{"compound": "Mo2Pt", "space_group": "No. 141", "method": "r²SCAN", "DOS at the Fermi level (SOC included) [per eV per atom]": 0.88}
{"compound": "PaRb3S6Sc2", "space_group": "No. 12", "method": "r2SCAN+rVV10", "DOS at the Fermi level (SOC included) [per eV per atom]": 0.46}
{"compound": "Ba2Pt4Sn3Zn", "space_group": "No. 115", "method": "r²SCAN", "DOS at the Fermi level (SOC included) [per eV per atom]": 0.51}
{"compound": "BaIn6Sn2", "space_group": "No. 123", "method": "r²SCAN", "DOS at the Fermi level (SOC included) [per eV per atom]": 0.44}